First-principles data

TaN (space group P-62m), Sc migration by the vacancy mechanism, on Ta's site, paired with a vacancy of Ta | optB86b-vdW on r2SCAN geometries (remark: not checked against measurements; activation energies built on it missed their lab check) | barrier to migration parallel to the (001) plane 3.84 eV | upper-bound activation energy for migration in three dimensions 4.05 eV | E$_{saddle}$,max (solute hops) − E$_{min}$ (solute–vacancy pair) 2.53 eV
Nb$_{4}$N$_{3}$ (niobium nitride) (space group I4/mmm, no. 139), vacancy-mediated migration of Zn, substitutional on the Nb site, paired with V_Nb | PBEsol on r2SCAN geometries (remark: not checked against measurements; activation energies built on it missed their lab check) | barrier to migration parallel to the (001) plane 3.43 eV | upper-bound activation energy for migration in three dimensions 4.18 eV | E$_{saddle}$,max (solute hops) − E$_{min}$ (solute–vacancy pair) 1.21 eV
RuSi (space group Pm-3m), Be migration by the vacancy mechanism, on Si's site, paired with a vacancy of Si | PBEsol on r2SCAN geometries (remark: not checked against measurements; activation energies built on it missed their lab check) | migration energy for three-dimensional diffusion 2.09 eV | E$_{saddle}$,max (solute hops) − E$_{min}$ (solute–vacancy pair) 1.40 eV
AuAl$_{2}$ (purple plague) (space group Fm-3m, no. 225), vacancy-mediated migration of Mn, substitutional on the Al site, paired with V_Al | optB86b-vdW on r2SCAN geometries (remark: not checked against measurements; activation energies built on it missed their lab check) | migration energy for three-dimensional diffusion 0.94 eV | E$_{saddle}$,max (solute hops) − E$_{min}$ (solute–vacancy pair) 0.94 eV
WSi$_{2}$ (tungsten disilicide) (space group I4/mmm, no. 139), vacancy-mediated migration of Ca, substitutional on the Si site, paired with V_Si | DFT (r2SCAN) (remark: not checked against measurements; activation energies built on it missed their lab check) | barrier to migration parallel to the (001) plane 1.40 eV | upper-bound activation energy for migration in three dimensions 2.34 eV | E$_{saddle}$,max (solute hops) − E$_{min}$ (solute–vacancy pair) 0.23 eV
Ag (silver) (space group Fm-3m, no. 225), vacancy-mediated migration of Na, substitutional on the Ag site, paired with V_Ag | optB86b-vdW on r2SCAN geometries (remark: not checked against measurements) | migration energy for three-dimensional diffusion 0.62 eV | E$_{saddle}$,max (solute hops) − E$_{min}$ (solute–vacancy pair) 0.23 eV | solute–vacancy binding energy (positive = attractive) 0.10 eV
Ti2AlC (space group P63/mmc), W migration by the interstitial mechanism | RPBE on r2SCAN geometries (remark: not checked against measurements; a lower, disordered structure isn't counted; a lower path may be missing) | barrier to migration parallel to the (001) plane 0.36 eV | upper-bound activation energy for migration in three dimensions 6.16 eV | highest saddle-point energy along the W diffusion path relative to bulk W 2.96 eV | interstitial migration energy E$_{m}$ along a path that never takes a substitutional site 0.29 eV
RuTi intermetallic (space group Pm-3m, no. 221), vacancy-mediated migration of Zr, substitutional on the Ti site, paired with V_Ti | optB86b-vdW on r2SCAN geometries (remark: not checked against measurements; an upper bound; activation energies built on it missed their lab check) | migration energy for three-dimensional diffusion 2.56 eV | E$_{saddle}$,max (solute hops) − E$_{min}$ (solute–vacancy pair) 2.43 eV
β-silicon carbide, Co diffusing interstitially, path: the lowest for long-range travel, charge +1 | DFT-PBEsol (remark: not checked against measurements) | activation energy for migration 2.33 eV | pressure derivative of the migration barrier, dE_m/dP 3.7 Å^3 | strain derivative of the migration barrier for biaxial strain in the (001) plane (tensile positive), minimum over orientations -101 meV/% | strain derivative of the migration barrier for biaxial strain in the (001) plane (tensile positive), maximum over orientations -32 meV/% | minimum strain derivative of the migration barrier over orientations, uniaxial stress along [110] (tensile strain positive) -111 meV/% | upper limit over orientations of the slope of hopping barrier versus tensile strain, uniaxial loading along [110] 42 meV/%
NbB$_{2}$ (niobium diboride) (space group P6/mmm, no. 191), Mo diffusing interstitially | optB86b-vdW on r2SCAN geometries (remark: not checked against measurements) | barrier to migration parallel to the (001) plane 2.10 eV | migration energy for three-dimensional diffusion 2.38 eV | highest saddle-point energy along the Mo diffusion path relative to bulk Mo 11.60 eV | true interstitial energy above the ground-state configuration on a host lattice site 1.65 eV | interstitial migration energy E$_{m}$ along a path that never takes a substitutional site 0.45 eV
NiSi (nickel monosilicide) (space group Pnma, no. 62), Nb diffusing interstitially, lattice constants ordered as b < a < c | optB86b-vdW on r2SCAN geometries (remark: not checked against measurements; the whole cell distorts, so it may depend on the cell's size) | energy barrier for migration parallel to [010] 2.46 eV | barrier to migration parallel to the (001) plane 2.72 eV | migration energy for three-dimensional diffusion 2.94 eV | highest saddle-point energy along the Nb diffusion path relative to bulk Nb 4.80 eV | interstitial migration energy E$_{m}$ along a path that never takes a substitutional site 1.42 eV
diffusion of the Ru vacancy along the coincidence interface of RuAl(110) with N-terminated TiN(111), near-coincidence 13:21 cell, rotated through 11.3°, TiN layer under 1.7% and -1.2% in-plane strain | DFT (r2SCAN) (remark: this method missed its lab check; an idealized interface) | migration activation energy E$_{a}$,m parallel to [001] 2.71 eV | migration activation energy E$_{a}$,m parallel to [1-10] 2.71 eV | lowest-direction migration energy relative to bulk 0.60 eV | migration barrier in the easiest direction minus the bulk's, plus the segregation energy -1.45 eV